1. hydroxylated HfO2 (monoclinic) (-111), 2.3 terminal + 2.3 bridging OH/nm^2, reaction W(CO)6 → W(CO)5* + CO (neutral ligand's displacement), in-plane supercell area 1.31 nm²: transition-state theory on ωB97M-V//r2SCAN+rVV10 (remark: not checked against measurements; the barrier may be largely the molecule's release from another site) log10(rate/s⁻¹) per free site from the gas at 1 Torr, 100 °C -7.7, log10(rate/s⁻¹) per free site from the gas at 1 Torr, 200 °C -6.0, log10(rate/s⁻¹) per free site from the gas at 1 Torr, 300 °C -5.0, log10(rate/s⁻¹) per free site from the gas at 1 Torr, 400 °C -4.2